{"formula": "4H-SiC", "sg": "P63mc", "case": "Ca on Si's site, 4H polytype, charge +1, spin 3/2, on the quasi-cubic site of Si, about Cs symmetry, nucleus: C with 4 Si at 1.87 to 1.90 Å, 2.79 Å from the atom with the most spin, mean of 3 alike", "xc": "HSE", "remark": "a state with opposed spins is lower; the ground state is unsure", "¹³C hyperfine tensor eigenvalue with the smallest absolute value [MHz]": 3.33, "middle principal component of the carbon-13 HFC tensor (ordered by magnitude) [MHz]": 3.42, "A(¹³C) principal value (largest in magnitude) [MHz]": 9.29, "core spin-polarisation contribution to the ¹³C Fermi contact term [MHz]": -2.04}
{"formula": "C (carbon)", "sg": "Fd-3m, No. 227", "case": "Ag on a lattice site, charge +2, spin 1/2, about C3v symmetry, nucleus: C with 4 C at 1.49 to 1.56 Å and 1 Ag at 2.53 Å, 1.49 Å from the atom with the most spin, mean of 3 alike", "xc": "HSE", "¹³C hyperfine tensor eigenvalue with the smallest absolute value [MHz]": -17.3, "middle principal component of the carbon-13 HFC tensor (ordered by magnitude) [MHz]": -21.3, "A(¹³C) principal value (largest in magnitude) [MHz]": -23.3, "core spin-polarisation contribution to the ¹³C Fermi contact term [MHz]": 1.20}